First-principles data

crystal; symmetry; method; result; observed
KNa4Cl5; C2/m; r²SCAN+rVV10; "density 2.20 g/cm³; energy above competing phases 18 meV/atom; cohesive energy 3.36 eV/atom"; -
Y2RhH2; No. 139; r2SCAN meta-GGA; "density 6.25 g/cm³; energy above competing phases 47 meV/atom; cohesive energy 4.45 eV/atom; states at Fermi level 0.35 per eV per atom"; -
HfIrAs; No. 186; GGA-PBE; "density 13.87 g/cm³; energy above competing phases 165 meV/atom; cohesive energy 6.26 eV/atom; states at Fermi level 0.18 per eV per atom"; -
Cu6W5S10Br6; Cm; r²SCAN+rVV10; "density 6.23 g/cm³; energy above competing phases 38 meV/atom; cohesive energy 4.57 eV/atom"; -
AuGa9; No. 155; r2SCAN meta-GGA; "density 7.07 g/cm³; energy above competing phases 179 meV/atom; cohesive energy 2.79 eV/atom; states at Fermi level 0.37 per eV per atom"; -
CaBe2P2; No. 164; r²SCAN+rVV10; "density 2.51 g/cm³; energy above competing phases -124 meV/atom; cohesive energy 4.28 eV/atom"; -
RuPdAl2; Fm-3m; GGA-PBEsol; "density 8.07 g/cm³; states at Fermi level 0.36 per eV per atom"; -
Sc2SbTe2; R-3m; r²SCAN+rVV10; "density 5.32 g/cm³; energy above competing phases 147 meV/atom; cohesive energy 4.36 eV/atom; states at Fermi level 0.28 per eV per atom"; -
Sc2In4O9; No. 165; r2SCAN meta-GGA; "density 6.19 g/cm³; cohesive energy 5.37 eV/atom"; -
PdPtP4; P21/c; r2SCAN meta-GGA; "density 7.50 g/cm³; energy above competing phases 31 meV/atom; cohesive energy 4.50 eV/atom"; -
Ba3Ge2N2; No. 11; r²SCAN+rVV10; "density 5.43 g/cm³; energy above competing phases -25 meV/atom; cohesive energy 4.29 eV/atom; states at Fermi level 0.20 per eV per atom"; -
LiTlSnTe2; No. 129; GGA-PBE; "density 5.89 g/cm³; energy above competing phases 38 meV/atom; cohesive energy 2.80 eV/atom"; -
Na4AlGe; No. 129; GGA-PBEsol; "density 1.85 g/cm³; states at Fermi level 0.34 per eV per atom"; -
tetragonal TlS; No. 140; r²SCAN+rVV10; "density 7.61 g/cm³; energy above competing phases -1 meV/atom; cohesive energy 3.04 eV/atom"; density 7.62 g/cm³ (tetragonal)
CaNiH3; Pm-3m; r2SCAN meta-GGA; "density 3.94 g/cm³; energy above competing phases -22 meV/atom; cohesive energy 3.27 eV/atom; states at Fermi level 0.16 per eV per atom"; -
ThRhPd2; No. 63; r2SCAN meta-GGA; "density 12.66 g/cm³; energy above competing phases 34 meV/atom; cohesive energy 5.79 eV/atom; states at Fermi level 0.61 per eV per atom"; -